Calculated properties

At the r²SCAN level, LaCoRu₂B₂ [Cmmm, #65] shows a 11 component of the elastic stiffness tensor in Voigt notation of 372 GPa, a 12 component of the elastic stiffness tensor in Voigt notation of 141 GPa, a 13 component of the elastic stiffness tensor in Voigt notation of 110 GPa, a 22 component of the elastic stiffness tensor in Voigt notation of 349 GPa, a 23 component of the elastic stiffness tensor in Voigt notation of 141 GPa and a 33 component of the elastic stiffness tensor in Voigt notation of 340 GPa.

According to r²SCAN, YPtSn₂ [Cmcm, #63] has an optical reflectivity R at 450 nm of 49 %, an optical reflectivity R at 550 nm of 51 %, an optical reflectivity R at 633 nm of 52 % and an optical reflectivity R at 650 nm of 52 %.